DFT results

1. intermetallic SrHg2 (P6/mmm), r2SCAN structure: r2SCAN + Boltzmann transport with a constant mean free path (remark: this method missed its lab check; the lattice has imaginary phonons at 295 K in one or more functionals) nH(295 K) from the magnitude of the mean Hall coefficient 2.81 ×10²² cm⁻³, Hall mobility at 295 K divided by the mean free path in nm 1.32 cm2/V·s
2. ScPtSi (Pnma), r2SCAN structure, axes b < a < c: PBEsol + Boltzmann transport with a constant mean free path (remark: the same calculation in r2SCAN missed its lab check; so anisotropic that a polycrystal's value can lie far from the mean) nH(295 K) from the magnitude of the mean Hall coefficient 2.32 ×10²² cm⁻³, Hall mobility at 295 K divided by the mean free path in nm 1.57 cm2/V·s
3. YPdZn (P-62m), r2SCAN structure: HSE06 + Boltzmann transport with a constant mean free path (remark: the same calculation in r2SCAN missed its lab check; so anisotropic that a polycrystal's value can lie far from the mean) nH(295 K) from the magnitude of the mean Hall coefficient 4.58 ×10²² cm⁻³, Hall mobility at 295 K divided by the mean free path in nm 0.924 cm2/V·s
4. intermetallic Pd13Tl9 (P-3m1), r2SCAN structure: LAK + Boltzmann transport with a constant mean free path (remark: the same calculation in r2SCAN missed its lab check) nH(295 K) from the magnitude of the mean Hall coefficient 0.992 ×10²² cm⁻³, Hall mobility at 295 K divided by the mean free path in nm 2.37 cm2/V·s
5. cubic Laves phase Be2Nb, r2SCAN structure: LAK + Boltzmann transport with a constant mean free path (remark: the same calculation in r2SCAN missed its lab check) nH(295 K) from the magnitude of the mean Hall coefficient 2.82 ×10²² cm⁻³, Hall mobility at 295 K divided by the mean free path in nm 1.17 cm2/V·s
6. copper disulfide (Pa-3), r2SCAN structure: LAK + Boltzmann transport with a constant mean free path (remark: the same calculation in r2SCAN missed its lab check) nH(295 K) from the magnitude of the mean Hall coefficient 3.19 ×10²² cm⁻³, Hall mobility at 295 K divided by the mean free path in nm 1.51 cm2/V·s
7. inverse perovskite InNSc3, r2SCAN structure: HSE06 + Boltzmann transport with a constant mean free path (remark: the same calculation in r2SCAN missed its lab check) nH(295 K) from the magnitude of the mean Hall coefficient 1.56 ×10²² cm⁻³, Hall mobility at 295 K divided by the mean free path in nm 2.01 cm2/V·s
8. pyrite-type rhodium diselenide (Pa-3), r2SCAN structure: PBEsol + Boltzmann transport with a constant mean free path (remark: the same calculation in r2SCAN missed its lab check) nH(295 K) from the magnitude of the mean Hall coefficient 2.88 ×10²² cm⁻³, Hall mobility at 295 K divided by the mean free path in nm 1.77 cm2/V·s
9. YIrSi3 (I4mm), r2SCAN structure: PBEsol + Boltzmann transport with a constant mean free path (remark: the same calculation in r2SCAN missed its lab check) nH(295 K) from the magnitude of the mean Hall coefficient 7.68 ×10²² cm⁻³, Hall mobility at 295 K divided by the mean free path in nm 0.402 cm2/V·s
10. antiperovskite AlCY3, r2SCAN structure: PBEsol + Boltzmann transport with a constant mean free path (remark: the same calculation in r2SCAN missed its lab check; its Fermi surface is small, so slight doping could change this greatly) nH(295 K) from the magnitude of the mean Hall coefficient 0.0726 ×10²² cm⁻³, Hall mobility at 295 K divided by the mean free path in nm 4.07 cm2/V·s
11. LaOs2Si2 (lanthanum osmium silicide) (I4/mmm), r2SCAN structure: HSE06 + Boltzmann transport with a constant mean free path (remark: the same calculation in r2SCAN missed its lab check; so anisotropic that a polycrystal's value can lie far from the mean) nH(295 K) from the magnitude of the mean Hall coefficient 2.57 ×10²² cm⁻³, Hall mobility at 295 K divided by the mean free path in nm 1.45 cm2/V·s
12. intermetallic KHg (P-1), r2SCAN structure, axes a < b < c: LAK + Boltzmann transport with a constant mean free path (remark: the same calculation in r2SCAN missed its lab check; so anisotropic that a polycrystal's value can lie far from the mean) nH(295 K) from the magnitude of the mean Hall coefficient 2.34 ×10²² cm⁻³, Hall mobility at 295 K divided by the mean free path in nm 0.673 cm2/V·s